At the LDA level, Cs3RbNa2As2 (P3m1) (remark: doubtful: it includes the strain energy of another functional's geometry) shows a mixing enthalpy with respect to P63/mmc Rb2NaAs and P63/mmc Cs2NaAs of 0.291 meV per atom. According to HSE06, NaRbCsAs (P6_3mc, #186) has a mixing enthalpy with respect to P63/mmc Rb2NaAs and P63/mmc Cs2NaAs of 6.234 meV per atom. According to WC, CsRb3Na2As2 (P3m1) (remark: doubtful: it includes the strain energy of another functional's geometry) has a mixing enthalpy with respect to P63/mmc Rb2NaAs and P63/mmc Cs2NaAs of 2.750 meV per atom.